Simulation summary

## AgCuZnSiTeSe3 (space group P1)
HSE06 results
ΔEf: -0.45 eV atom⁻¹